| formula | case | method | remark | result |
|---|---|---|---|---|
| reaction MoCp2* → Mo(cyclo[CCHCHCHCH])(Cp)* + H* on Si-terminated Mo5Si3(110) | - | rev-vdW-DF2 | this method missed its lab check | energy barrier for the surface reaction from the adsorbed initial state 0.30 eV |
| 5-coordinate surface site on α-AlF$_{3}$(01$\bar{1}$2) | ligand transfer F* + AlH(CH3)2 → H* + AlF(CH3)2, which hands H to a top Al atom (originally bonded to 5 F), 1.92 nm² supercell | HSE06-D3(BJ)//r²SCAN+rVV10 | not checked against measurements | initial-state adsorption energy E$_{ads}$ (negative values indicate binding) -2.47 eV; reaction energy from the separated reactants to the separated products 0.32 eV; reaction energy before product desorption, relative to the separated reactants -2.10 eV; desorption energy (E$_{des}$) of the gas-phase product 2.42 eV |
| O-deficient antipolar orthorhombic (Pbca) Hf$_{0.5}$Zr$_{0.5}$O$_{2}$ with 3.12% of the O sites vacant, uncompensated | ε$_{xx}$ = ε$_{yy}$ = +2% referred to the polar phase's (111) plane, this phase's own lowest-energy orientation, one SQS realization, Hf$_{16}$Zr$_{16}$O$_{62}$ | HSE06 on r²SCAN+rVV10 geometries | not checked against measurements | ΔE relative to the polar Pca2_1 film -3.2 meV per formula unit |
| the reaction Rh(CH2CHCHCH2)(Cp)* + O* → Rh(Cp)* + CH2CHCHCH2O* on Rh(211) precovered with 7.9 O per nm² | 1.78 nm² cell | optB88-vdW//rev-vdW-DF2 | the same calculation in rev-vdW-DF2 missed its lab check on clean surfaces' barriers; the layer rearranges into a higher form than its reference, and a lower one may exist; the clean surface's value is doubtful; the clean surface's cell may differ in width | difference in gas-referenced transition-state energy between the covered and clean surfaces (covered − clean) 3.04 eV |
| aqueous reaction of the HF$_{2}$⁻ ion with TiF$_{3}$–OSi(OH)$_{3}$ (a molecular model of titanium silicate) to cleave the Ti–O linkage | 3 additional explicit water molecules, 1 M etchant, pathway in which the metal first binds the incoming group | PBE0-D3(BJ)/SMD//B3LYP-D4 | this method missed its lab check; in ωB97M-V/SMD it lies below a neighboring minimum, so is no barrier from that side; includes the metal's uptake of water; the metal may hold too few waters; forms with a further bridge, which can be much lower, were left out | G$_{rel}$ of the 3rd TS (H transfer, T = 25 °C, zero at separated reactants) -75.9 kJ/mol |
| interfacial As dangling bond backed by two Ga and one Al, with F added, in Al$_{2}$O$_{3}$ on As-terminated GaAs(001) | within GaAs at 1.0 Å from interface 2, formed by Al$_{2}$O$_{3}$ and the lower GaAs(001) surface terminated by arsenic | hybrid DFT (HSE06) | one site in one model; the site was built around H, so may be tight; a lower structure may be missing; the passivant doesn't stay bonded at the defect; includes a wider rearrangement of the stack; the defect moves or rebonds away from this site; not checked against measurements | F binding energy, interstitial reference 8.9 Å into the GaAs (positive = bound), E$_{F}$ at the GaAs midgap 1.30 eV |
| amorphous InGaZnO_x (In/Ga/Zn molar ratio 3/2/1) | O atom (bonded to 2 In and 1 Ga; 3.35 Å from the defect) at an O vacancy (charge +2; the missing O was bonded to 2 In and 1 Ga; nearest metals Ga at 2.1 Å, In at 2.4 Å, In at 2.4 Å, In at 3.5 Å and Ga at 3.7 Å) | HSE06 on r²SCAN geometries | such values missed their lab check; a learned potential made the glass | NQCC C_Q for ¹⁷O 5.73 MHz |
| Zn_Hf defect near the interface between amorphous HfO$_{2}$ and the amorphous InGa$_{3}$Zn$_{2}$O$_{8}$ beneath it | site in the amorphous HfO$_{2}$ film, 1.3 Å off interface 2, CN = 6 (O) | TASK | one site in one model; not converged with the cell's size; the same calculation in HSE06 missed its lab check | U_eff (q = -1) 0.07 eV |